Computed values

| crystal | case | theory | remark | result |
|---|---|---|---|---|
| Mo(CO)₆ on the clean bixbyite In₂O₃(111) surface | intact molecule, surface coverage 0.56 nm^-2 | r²SCAN+rVV10 | the gap nearly closes, so it's sensitive to the cell and method; a bond of the surface opens | deformation energy of the surface 1.66 eV; deformation energy of the adsorbate 2.10 eV; interaction energy of the deformed adsorbate and surface -4.87 eV; nonlocal dispersion term of the adsorption energy -0.55 eV |
| clean Cu(111) | reaction Hf(NO3)4 → HfN4O12* (with its ring open) at a full inhibitor layer of butanethiol (bound by BuSH → C4H9S* + ½ H2; 6.1 per nm²), less one molecule per cell,, A = 1.48 nm², P = 10 Pa | transition-state theory on r²SCAN+rVV10 | not checked against measurements; from a constrained structure, not a true saddle; the adsorbed precursor is ionized, so this holds only at about one per cell; the inhibitors move aside, over an unknown barrier; the top may be a constrained point on the way into the layer; with estimated vibrations | Arrhenius activation energy of the reaction from the adsorbed state (250 °C) 1.67 eV; log10 of the prefactor of the reaction from the adsorbed state in s⁻¹ (250 °C) 13.4; log10 of the rate constant of the reaction from the adsorbed state in s⁻¹ (250 °C) -2.7 |